According to PET-OMat-S (machine-learned potential), BeCdHg2Te4 (I-4) has a transverse wave speed cT in a polycrystalline solid of 1.613 km s⁻¹ and a ΘD (elastic) of 168.2 K.

At the DFT (PBEsol) level, Ti3CoRh2 (P4/mmm) shows a transverse wave speed cT in a polycrystalline solid of 2.701 km s⁻¹ and a ΘD (elastic) of 377.1 K.

At the DFT (PBEsol) level, CoPtCu (P4/nmm) shows a transverse wave speed cT in a polycrystalline solid of 2.570 km s⁻¹ and a ΘD (elastic) of 370.1 K.

According to PET-OMat-S (machine-learned potential), W2Mo2Si7Ge (I4mm) has a transverse wave speed cT in a polycrystalline solid of 4.327 km s⁻¹ and a ΘD (elastic) of 592.2 K.

At the DFT (PBEsol) level, VW (Cmme) shows a transverse wave speed cT in a polycrystalline solid of 2.847 km s⁻¹ and a ΘD (elastic) of 389.9 K.

At the DFT (PBEsol) level, Ca2Cl3F (Pmn21) shows a transverse wave speed cT in a polycrystalline solid of 2.575 km s⁻¹ and a ΘD (elastic) of 310.1 K.

According to PET-MAD-S 1.6 (machine-learned potential), Ba3SrZnCd (Amm2) has a transverse wave speed cT in a polycrystalline solid of 1.488 km s⁻¹ and a ΘD (elastic) of 139.7 K.

At the PET-OMat-S (machine-learned potential) level, SrCaAu2P2 (Imm2) shows a transverse wave speed cT in a polycrystalline solid of 2.127 km s⁻¹ and a ΘD (elastic) of 250.3 K.

At the DFT (PBEsol) level, MgZn3STe3 (Amm2) shows a transverse wave speed cT in a polycrystalline solid of 1.998 km s⁻¹ and a ΘD (elastic) of 222.6 K.

According to DFT (PBEsol), Cs2Au6Se3S (Cm) has a transverse wave speed cT in a polycrystalline solid of 0.854 km s⁻¹ and a ΘD (elastic) of 91.97 K.

According to PET-OMAD-S (machine-learned potential), CaYIr3Rh (R3m) has a transverse wave speed cT in a polycrystalline solid of 2.387 km s⁻¹ and a ΘD (elastic) of 307.1 K.

At the HISS level, ReRh2 (Immm) shows a transverse wave speed cT in a polycrystalline solid of 3.614 km s⁻¹ and a ΘD (elastic) of 501.8 K.

At the DFT (PBEsol) level, CuAg2SbTe4 (Cmmm) shows a transverse wave speed cT in a polycrystalline solid of 1.802 km s⁻¹ and a ΘD (elastic) of 208.9 K.

At the PET-MAD-S 1.6 (machine-learned potential) level, Sc6Zn2Al3In (I4mm) shows a transverse wave speed cT in a polycrystalline solid of 3.161 km s⁻¹ and a ΘD (elastic) of 388.0 K.

At the MACE-MPA-0 (machine-learned potential) level, Cd2HgZnSe3S (Pmm2) shows a transverse wave speed cT in a polycrystalline solid of 1.633 km s⁻¹ and a ΘD (elastic) of 180.9 K.

At the PET-OMAD-S (machine-learned potential) level, Mg2SnGeAs4 (I-4) shows a transverse wave speed cT in a polycrystalline solid of 2.223 km s⁻¹ and a ΘD (elastic) of 249.9 K.

According to DFT (PBEsol), BaZn2O3 (Immm) has a transverse wave speed cT in a polycrystalline solid of 2.849 km s⁻¹ and a ΘD (elastic) of 402.8 K.

According to HSE06 hybrid DFT, Sc4Ti2MgZnN2 (I4/mmm) has a transverse wave speed cT in a polycrystalline solid of 4.888 km s⁻¹ and a ΘD (elastic) of 633.4 K.

According to PET-MAD-S 1.6 (machine-learned potential), Ca3La3As2PS3 (Cm) has a transverse wave speed cT in a polycrystalline solid of 2.958 km s⁻¹ and a ΘD (elastic) of 326.9 K.

According to DFT (PBEsol), HfZrGe2O8 (Cm) has a transverse wave speed cT in a polycrystalline solid of 3.137 km s⁻¹ and a ΘD (elastic) of 455.5 K.

According to DFT (PBEsol), Cd3AsClI2 (Pm) has a transverse wave speed cT in a polycrystalline solid of 1.185 km s⁻¹ and a ΘD (elastic) of 122.0 K.

At the DFT (PBEsol) level, Cu2CdGeSe2S2 (P1) shows a transverse wave speed cT in a polycrystalline solid of 2.241 km s⁻¹ and a ΘD (elastic) of 271.5 K.

According to DFT (PBEsol), Ra3SrTe4 (Cmmm) has a transverse wave speed cT in a polycrystalline solid of 1.665 km s⁻¹ and a ΘD (elastic) of 157.2 K.

At the r2SCAN meta-GGA level, InGaAl2N4 (Cm) shows a transverse wave speed cT in a polycrystalline solid of 4.388 km s⁻¹ and a ΘD (elastic) of 637.0 K.

According to DFT-LDA, TiCd2 (P6/mmm) has a transverse wave speed cT in a polycrystalline solid of 2.473 km s⁻¹ and a ΘD (elastic) of 313.9 K.

According to r2SCAN+D3(BJ), Hg3SbAs2P3 (Cm) has a transverse wave speed cT in a polycrystalline solid of 1.445 km s⁻¹ and a ΘD (elastic) of 161.7 K.

According to HSE06 hybrid DFT, Sr6AsP3 (Cm) (remark: doubtful: it relaxed to a cell whose proportions differ from the given one's by over 8%) has a transverse wave speed cT in a polycrystalline solid of 2.040 km s⁻¹ and a ΘD (elastic) of 213.3 K.

According to HSE06 hybrid DFT, Ga4PNSb2 (Amm2) has a transverse wave speed cT in a polycrystalline solid of 2.168 km s⁻¹ and a ΘD (elastic) of 260.1 K.

According to DFT (PBEsol), AgAuSe2 (C2/m) has a transverse wave speed cT in a polycrystalline solid of 1.165 km s⁻¹ and a ΘD (elastic) of 140.1 K.

According to DFT (PBEsol), LiLu2O3H (Immm) has a transverse wave speed cT in a polycrystalline solid of 3.356 km s⁻¹ and a ΘD (elastic) of 520.1 K.

According to DFT (PBEsol), Mg2Zn3CdSe4Te2 (P1) has a transverse wave speed cT in a polycrystalline solid of 1.981 km s⁻¹ and a ΘD (elastic) of 222.2 K.

According to PET-OMAD-S (machine-learned potential), K5AuI2Br2 (Cm) has a transverse wave speed cT in a polycrystalline solid of 1.351 km s⁻¹ and a ΘD (elastic) of 133.1 K.